Crystal  Space group  Method  Density [g/cm³]  Mean distance to the nearest neighbour [Å]  Lattice constant a [Å]  Lattice constant b [Å]  Lattice constant c [Å]  Β of the conventional cell [°]
PdMoS4  P21/c, #14  r2SCAN meta-GGA  5.464  2.322  5.774  5.878  5.921  91.04